crystal, symmetry, case, method, remark, surface energy [J/m^2]
Rh3 Y2 Zr1(10-10) slab, P-3m1, 8.2 Å thin film, r2SCAN meta-GGA, -, 1.40
SrAl2Ge2O8, P-3, "(10-11) surface, 11.9 Å film", DFT-LDA, doubtful: it includes the strain energy of another functional's geometry, 1.23
Mo3 Ti1(010) slab, Cmmm, 11.2 Å thin film, BEEF-vdW, doubtful: it includes the strain energy of another functional's geometry, 2.65
Au3 Zr1(100) slab, Pmmn, 9.6 Å thin film, DFT (PBEsol), -, 1.49
Ba1 La3(110) slab, P4/mmm, 10.5 Å thin film, vdW-DF-cx, doubtful: it includes the strain energy of another functional's geometry, 0.89
S1 Se2 Sr3(010) slab, Immm, 12.3 Å thin film, r2SCAN meta-GGA, -, 0.42
Mg2TaN3, C2/c, "(110) surface, 14.9 Å film", r2SCAN+SOC, doubtful: it includes the strain energy of another functional's geometry, 1.61
VNiSi, Pnma, "(010) surface, 3.5 Å film", r2SCAN meta-GGA, doubtful, 2.50
F6 Pd1 Sr1(11-20) slab, R-3m, 10.9 Å thin film, SevenNet-l3i5 (machine-learned potential), -, 0.15
V2Mo3Cr4, P-3m1, "(10-10) surface, 14.5 Å film", DFT (PBEsol), -, 3.46
Ti6WAl5, Cmmm, "(010) surface, 18.5 Å film", SevenNet-0 (machine-learned potential), -, 1.72
Ir1 Te6 V2(010) slab, C2/m, 4.0 Å thin film, DFT (PBEsol), -, 0.71
ordered Ga₀.₄Al₀.₆N(010) slab, C2/m, 8.2 Å thin film, PET-OMat-S (machine-learned potential), -, 1.05
Fe7 Ir1(100) slab, I4/mmm, 10.1 Å thin film, MACE-MPA-0 (machine-learned potential), -, 2.24
Fe4 Rh1 Zr5(110) slab, P4/mmm, 4.5 Å thin film, MACE-MPA-0 (machine-learned potential), -, 1.65
Cd4 Se2 Te3 Zn1(11-20) slab, R3m, 6.6 Å thin film, AM05, doubtful: it includes the strain energy of another functional's geometry, 0.28
Ca2 Ga2 Sr1(100) slab, I4/mmm, 9.7 Å thin film, HSEsol, doubtful: it includes the strain energy of another functional's geometry, 0.54
CaMg5Ag2, Immm, "(010) surface, 4.3 Å film", DFT (PBEsol), -, 0.83
Ir2 Mg1 Nb2(100) slab, P4/mbm, 15.3 Å thin film, r2SCAN+SOC, -, 2.63
Ge2 Hf1 Rh3(10-10) slab, P6₃/mmc, 11.0 Å thin film, HSE06 hybrid DFT, doubtful: it includes the strain energy of another functional's geometry, 2.05
Ag1 Mg5 Sn4(110) slab, P4/mmm, 9.4 Å thin film, r2SCAN meta-GGA, -, 0.53
MgCu2Se2, R-3m, "(11-20) surface, 15.7 Å film", HSE06 hybrid DFT, -, 0.47
orthorhombic platinum monogermanide(110) slab, -, 9.4 Å thin film, WC, doubtful: it includes the strain energy of another functional's geometry, 1.55
Ag3 Al1 Au4(110) slab, P4/mmm, 10.5 Å thin film, EAM (force field), -, 1.03